formula; system; method; remark; result
the gas-phase reaction Bi(SMe)3 → Bi(SMe)2 + SMe; -; a collision-limit estimate on ωB97M(2)//PBE0-D3(BJ); not checked against measurements; "log10(k∞,max/s⁻¹) at 200 °C -4.8; log10(k∞,max/s⁻¹) at 300 °C -0.6; log10(k∞,max/s⁻¹) at 400 °C 2.3"
4H-silicon carbide; Ru_C, 4H polytype, quasi-cubic C site, charge q = 0, defect density 1 × 10²⁰ cm⁻³, orientation-averaged; HSE06 (partly with r2SCAN force constants) + T-matrix and Boltzmann transport; "the same calculation in r2SCAN missed its lab check; from a small supercell, whose images affect the defect strongly; rough, as it relaxed to another structure than r2SCAN's; that move may be an artifact of one k-point"; "200 K lattice thermal conductivity 214 W/(m·K); 400 K lattice thermal conductivity 110 W/(m·K); 600 K lattice thermal conductivity 79.2 W/(m·K)"
loss of one H atom from adsorbed N(CH₃)₂ to the Al/Ir-terminated IrAl(110) surface, leaving CH₃NCH₂* and H*; -; rev-vdW-DF2; this method missed its lab check; energy barrier for the surface reaction from the adsorbed initial state 0.39 eV
non-crystalline HfO₂ with 6.7 surface OH groups per square nanometer; "reaction C5H7O2* + H2 → Hacac + H* at a full inhibitor layer of acetylacetone (enol) (bound by Hacac + OH* → C5H7O2* + H2O; 3.3 per nm²), 1.19 nm² supercell, gas pressure 10 Pa"; transition-state theory on rev-vdW-DF2//r2SCAN+rVV10; "r2SCAN+rVV10 missed its lab check on layers' densities and losses; a lower path may exist; no saddle was found; one patch of a glass that a learned potential made; the loss may only thin the layer"; "log10 of net reaction events per site per second at 150 °C, disregarding competing reactions -17.3; log10 of net reaction events per site per second at 250 °C, disregarding competing reactions -12.3; log10 of net reaction events per site per second at 350 °C, disregarding competing reactions -9.0; log10 of net reaction events per site per second at 450 °C, disregarding competing reactions -6.5"
CsCl-type ruthenium aluminide; W_Ru; RPBE; not checked against measurements; "V_rel 4.4 Å³; slope of the defect formation energy versus biaxial strain in the (001) plane (tensile positive) -56 meV/%; dE_f/dε (uniaxial stress ∥ [100], tensile ε > 0) -19 meV/%"
wurtzite GaN with Be on 6.25% of the cation sites and compensating vacancies on 2.08% of the N sites; stress-free, one quasi-random Ga45Be3N47 cell, single domain; r2SCAN+rVV10; not checked against measurements; "stiffness tensor element c11 345 GPa; stiffness tensor element c12 130 GPa; stiffness tensor element c13 94 GPa; stiffness tensor element c33 383 GPa; stiffness tensor element c44 90 GPa"
amorphous InGaZnO₄; "O atom (bonded to 2 In and 1 Ga; to 3 In and 1 Ga without the defect; 2.91 Å from the defect) at interstitial H (charge -1; as a hydroxyl; nearest metals Zn at 2.4 Å, Ga at 2.6 Å, In at 2.6 Å, In at 2.9 Å and Zn at 3.2 Å)"; r2SCAN; "such values missed their lab check; a learned potential made the glass; it may ionize in a larger cell; metals trap two of the electrons, and in HSE06 such forms are almost never as stable as charge +1; includes a lasting rearrangement of the glass"; "NQCC C_Q for ¹⁷O 4.35 MHz; EFG tensor asymmetry 0.52"
H-terminated Si(100)-(2×1) (one H per dimer atom); "N atom (in C3CoNO4; bonded to O and Co, and to Si of the surface) of reacted Co(CO)3(NO) (inserted into a surface Si-Si bond), adsorbate coverage of 0.85 per nm²"; r2SCAN on r2SCAN+rVV10 geometries; other products may be lower; N Bader charge (ground state) -0.87 e